DFT results

PBEsol ΔSCF on r²SCAN+rVV10 geometries predicts that an As atom (bonded to 3 H, and to Mo of the surface) of intact adsorbed AsH3 on bare Mo(110) (coverage 0.89 per nm²) (remark: not checked against measurements; at best metastable, as a reacted form is lower) has an As 3d5/2 binding energy shift relative to As bonded to 3 H in gas-phase AsH3, with the work function of the adsorbate-free surface added of -1.77 eV. r²SCAN on r²SCAN+rVV10 geometries predicts that a surface O atom (bonded to Si; accepting an H bond from N, accepting an H bond from O; 0.1 Å below the adsorbate-free surface's top heavy atom) beside reacted NEt3 (turned into C6H16N (with H from the slab, with no bond to the surface)) on amorphous SiO2 with 4.1 OH per nm² (coverage 0.69 per nm²) (remark: one small patch, and a learned potential made the glass; the surface is metastable, as it has a lower form; other products may be lower) has a net Bader charge of the oxygen atom in the ground state of -1.51 e and an O Bader charge (core-hole state, incl. hole charge) of -0.84 e.